{"compound": "cubic boron nitride", "system": "carbon-for-nitrogen substitution (CN), charge 0, spin 1/2, about C3v symmetry, nucleus: B with 3 N at 1.53 to 1.54 Å and 1 C at 1.74 Å, 1.74 Å from the atom with the most spin", "method": "HSE06", "remark": "in a test radical the isotropic part was over 25% off the all-electron value", "A(¹¹B) principal value (smallest in magnitude) [MHz]": 12.5, "intermediate-magnitude principal value of the ¹¹B hyperfine tensor [MHz]": 12.5, "boron-11 HFC principal value (largest in magnitude) [MHz]": 65.7, "core-polarization contribution to the ¹¹B isotropic hyperfine coupling constant [MHz]": -18.5}